First-principles data

DFT-r2SCAN gives a (40-1)-oriented surface of manganese arsenide Mn3As2 in C2/m, #12 a γ_surf of 0.93 J/m².

DFT-r2SCAN gives Zr5SiSb3 (10-10) in P63/mcm, #193 a γ_surf of 1.20 J/m².

r2SCAN+rVV10 predicts that ZnC4H2O4·2H2O (100) in P21/c, #14 has a γ_surf of 0.25 J/m².

r2SCAN+rVV10 gives ordered AgTe0.5Se1.5 (130) in Cc, #9 a γ_surf of 0.51 J/m².

r2SCAN+rVV10 gives a (21-31)-oriented surface of sodium lead bromide Na2Pb3Br8 in R-3m, #166 a γ_surf of 0.26 J/m².

DFT-r2SCAN predicts that a (10-14)-oriented surface of calcium gallium antimonide CaGa2Sb2 in R-3m, #166 has a γ_surf of 0.42 J/m².

DFT-r2SCAN predicts that intermetallic MnFe14Al (101) in Cmmm, #65 has a γ_surf of 2.48 J/m².

DFT-r2SCAN gives intermetallic MnFeCo2 (100) in Fm-3m, #225 a γ_surf of 2.60 J/m².

r2SCAN+rVV10 predicts that kesterite Ag2ZnSiSe4 (110) has a γ_surf of 0.60 J/m².

DFT-r2SCAN predicts that a (010)-oriented surface of vanadium tungsten nitride V47WN24 in Cm, #8 has a γ_surf of 3.09 J/m².

r2SCAN+U predicts that the (010) surface of ZrVO4 in P2/c has a γ_surf of 0.90 J/m².

DFT-r2SCAN gives a (11-2)-oriented surface of scandium niobium oxide ScNb3O9 in P21/m, #11 a γ_surf of 0.65 J/m².

DFT-r2SCAN gives a (011)-oriented surface of barium magnesium oxide BaMgO2 in Cmcm, #63 a γ_surf of 0.91 J/m².

DFT-r2SCAN gives intermetallic Th5Rh2 (20-1) in C2/c, #15 a γ_surf of 1.18 J/m².

r2SCAN+rVV10 predicts that a (10-1)-oriented surface of mercury zinc rhenium telluride Hg8Zn3ReTe12 in P1, #1 has a γ_surf of 0.33 J/m².

DFT-r2SCAN gives a (311)-oriented surface of nickel beryllium silicide Ni7BeSi16 in Fm-3m, #225 (NM calculation) a γ_surf of 1.35 J/m².